Calculated properties

When Ti$_{2}$CN$_{4}$ in P-3m1, #164 is calculated with r2SCAN, the elastic stiffness constant C$_{13}$ is 133.8 GPa, the elastic stiffness constant C$_{33}$ is 390.0 GPa, the elastic stiffness constant C$_{44}$ is 12.07 GPa, the isotropic Poisson ratio (VRH) is 0.427, the speed of sound (longitudinal, polycrystalline) is 7.811 km/s and the transverse sound velocity v$_{t}$ of the polycrystalline aggregate is 2.784 km/s.
We ran r2SCAN on Sc3Ir3Rh3Al2Ga in Imm2 and found that its calculated E$_{gap}$ is 0.00 eV.
We ran PBEsol on Pb$_{3}$SnS$_{2}$Se$_{2}$ in Cmmm, #65 and found that its formation energy from the elements is -0.52 eV per atom.
When TaNi2Si2 in I4/mmm is calculated with r2SCAN, the mass density is 9.302 g cm⁻³, the average nearest-neighbor distance ⟨d$_{NN}$⟩ is 2.338 Å, the unit cell dimension a is 3.576 Å, the unit cell dimension c is 9.895 Å and the average nearest-neighbor distance at the 16-coordinate Ta site is 2.914 Å.